formula	case	method	Bader atomic charge q(W) in the electronic ground state [e]	W Bader charge (core-hole state, incl. hole charge) [e]	range (max − min) of W 4f7/2 shifts over like atoms in the initial-state approximation [eV]
bare W(110) surface	surface W atom (bonded to 10 W, and to O of the adsorbate; level with the adsorbate-free surface's top heavy atom; one of 2 alike) beside intact adsorbed acetone, adsorbed at a surface density of 0.88 × 10¹⁴ per cm²	r2SCAN on r2SCAN+rVV10 geometries	0.24	-0.32	0.13